DFT results

Al<sub>5</sub>Ti (C2/m, monoclinic) by PBEsol+DMFT => largest lasting moment of a d shell in the paramagnet 0.328 μB, largest instantaneous moment of a d shell 1.701 μB, mass enhancement of the quasiparticles 1.169
BaH<sub>2</sub>Cu<sub>3</sub>V<sub>2</sub>O<sub>10</sub> (C2/m, monoclinic), neutral missing Cu atom (2-fold site), 36-atom cell by PBEsol+DMFT (remark: not the ground state) => largest lasting moment of a d shell in the paramagnet 0.966 μB, largest instantaneous moment of a d shell 1.108 μB
NiYO<sub>3</sub> (R-3c, rhombohedral) by PBEsol+DMFT => largest lasting moment of a d shell in the paramagnet 0.599 μB, largest instantaneous moment of a d shell 1.360 μB
Al<sub>3</sub>Ga<sub>2</sub>RuSc<sub>3</sub> (P-62m, hexagonal) by PBEsol+DMFT => largest lasting moment of a d shell in the paramagnet 0.062 μB, largest instantaneous moment of a d shell 1.422 μB, mass enhancement of the quasiparticles 1.030